Calculated properties

Compound & System & Method & Remark & ¹⁷O QCC (C_Q) [MHz] & ηQ \\
\hline
InGaZnO4 with an amorphous structure & O atom (bonded to 1 In, 1 Ga and 1 Zn; to 1 In, 1 Ga and 2 Zn without the defect; 2.72 Å from the defect) at an O vacancy (charge 0; the missing O was bonded to 1 In, 1 Ga and 1 Zn; nearest metals In at 1.4 Å, Ga at 1.6 Å, Zn at 2.3 Å, Zn at 2.8 Å and Zn at 3.0 Å) & r²SCAN & such values missed their lab check; a learned potential made the glass & 1.97 & 0.18 \\